## α-cristobalite SiO2(101) surface with 4.9 single silanol groups per nm², band of the Si-O stretch of OH bonded to Si (mixed with the motion of the slab's own bonds; the higher in wavenumber of 2 such; one mode per cell) at the reacting site before the step O-HfI3* + H2O → O-HfI2(OH)* + HI (earlier: HfI4 binds at O-H and loses I as HI), 1.6 nm² cell
PBEsol results
remark: such values missed their lab check in r2SCAN+rVV10
ω_harm: 973 cm⁻¹

## amorphous Al2O3 surface carrying 7.2 × 10¹⁴ OH/cm², band of the bend of OH bonded to two Al (the highest in wavenumber of 4 such; one mode per cell) at the reacting site after the step O-H* + HfCl4 → O-HfCl3* + HCl, 1.1 nm² cell
rev-vdW-DF2 results
remark: such values missed their lab check in r2SCAN+rVV10; one small patch, and a learned potential made the glass; other bonds also changed, which the equation doesn't show; the product may have lower forms
ω_harm: 1304 cm⁻¹

## otherwise H-covered Ge(110), band of the bend of GeH bonded to three Ge (2 modes per cell) beside the reacting site before the step SiH2Cl2(g) → SiHCl2* + H* (at two bonded surface atoms (bare Ge and bare Ge)), 1.4 nm² cell
rev-vdW-DF2 results
intensity-weighted centroid of the harmonic frequencies: 547 cm⁻¹

## bare rhodium (111) substrate, band of the antisymmetric deformation of CH3 bonded to three Rh (2 modes per cell) at the reacting site after the step InMe3 → InMe2* + Me*, 1.0 nm² cell
PBEsol results
remark: such values missed their lab check in r2SCAN+rVV10; the product may have lower forms
intensity-weighted centroid of the harmonic frequencies: 1202 cm⁻¹